First-principles data

r²SCAN+rVV10 run on BaCuSb₂ (101) surface (space group P4/nmm) finished: surface energy = 0.59 J/m2
r²SCAN+rVV10 run on K4Hf5O12 (space group P-3m1), (10-11) surface finished: surface energy = 1.18 J/m2
DFT-r2SCAN run on TiPtZn2 (space group Cmcm), (041) surface finished: surface energy = 1.48 J/m2
r²SCAN+rVV10 run on Ba3SiO5 (space group I4/mcm), (100) surface finished: surface energy = 0.95 J/m2
DFT-r2SCAN run on Tb₂MgNi₂Cd₂ (151) surface (space group Cmmm), spin-paired calculation finished: surface energy = 1.09 J/m2
DFT-r2SCAN run on Mg₈Hg₃GeS₁₂ (3̄14) surface (space group P1) finished: surface energy = 0.47 J/m2
DFT-PBEsol run on Y3In (space group P63/mmc), (20-21) surface finished: surface energy = 1.08 J/m2
DFT-r2SCAN run on Fe₆CoGe (011̄5) surface (space group R3m) finished: surface energy = 2.24 J/m2
DFT-r2SCAN run on marcasite-type RuSb2 (space group Pnnm), (001) surface finished: surface energy = 1.31 J/m2
DFT-r2SCAN run on Hf₃ZnN (130) surface (space group Cmcm) finished: surface energy = 1.95 J/m2
DFT-r2SCAN run on YPt₂Si (101) surface (space group Pnma) finished: surface energy = 1.44 J/m2
DFT-r2SCAN run on PtIrO₄ (010) surface (space group Cmmm) finished: surface energy = 1.24 J/m2
r²SCAN+U+rVV10 run on Ca₂VO₃ (101̄2) surface (space group P3̄m1) finished: surface energy = 1.10 J/m2
DFT-r2SCAN run on Hf2CoAs (space group P21/m), (111) surface finished: surface energy = 1.61 J/m2
r²SCAN+rVV10 run on Mg₂AsN₃ (100) surface (space group Cmc2₁) finished: surface energy = 1.64 J/m2
DFT-r2SCAN run on Ti₂Cr₂C₃ (101) surface (space group C2/m) finished: surface energy = 2.22 J/m2
DFT-r2SCAN run on Zr₂AuBe₂ (001) surface (space group P4/mbm) finished: surface energy = 2.16 J/m2
DFT-r2SCAN run on TaRuP (space group Pnma), (012) surface finished: surface energy = 2.34 J/m2
DFT-r2SCAN run on AcGe₂ (110) surface (space group I4₁/amd) finished: surface energy = 0.67 J/m2
DFT-r2SCAN run on Sn₂Te₅ (203̄) surface (space group C2/m) finished: surface energy = 0.19 J/m2
DFT-r2SCAN run on CuPt-ordered Ga₂AsP (112̄0) surface finished: surface energy = 0.78 J/m2
DFT-r2SCAN run on Zr₄NbGa₃ (310) surface (space group I4/mcm) finished: surface energy = 1.98 J/m2
DFT-r2SCAN run on Lu₇Y₈CoO₁₆(O₂)₈ (11̄1) surface (space group Cm) finished: surface energy = 1.08 J/m2
DFT-r2SCAN run on Li2SrTa2O7 (space group I4/mmm), (100) surface finished: surface energy = 1.11 J/m2